Computed values

Formula	Space group	System	Theory	Result
TaIr	Cmmm	-	hybrid DFT (HSE06)	calculated bandgap 0.00 eV
In2BP3	I-4m2	-	PBEsol on HSE06 bands + spin-orbit coupling	mean mobility of electrons over crystal directions at 300 K 175.9 cm²/Vs; ab-plane electron mobility μe at T = 300 K 210.2 cm²/Vs; electron mobility (∥ c, 300 K) 107.3 cm²/Vs; hole mobility at 300 K averaged over x, y and z 275.8 cm²/Vs; μh in the basal plane at 300 K 276.6 cm²/Vs; μh,c (300 K) 274.3 cm²/Vs
V4MoAl	P4/mmm	at 2 GPa	HISS	calculated bandgap 0.00 eV
TiAg2	P6/mmm	-	optB88-vdW	average DOS within approximately ±0.2 eV of the Fermi level 0.918 states/eV per atom; mean carrier speed at the Fermi energy 3.566 10⁵ m/s